DFT results

Q: What does DFT (PBE) give for the (001) surface of Zn [Fm-3m] (7.7 Å film) (remark: doubtful: the k-mesh, or the interpolation on it, may be too coarse)?
A: The electronic DOS in a window of about ±0.2 eV centered on the Fermi energy is 0.314 states/eV per atom.

Q: What does DFT (PBE) give for W2Mo(001) [Fmmm] (13.5 Å film)?
A: The electronic DOS in a window of about ±0.2 eV centered on the Fermi energy is 0.637 states/eV per atom.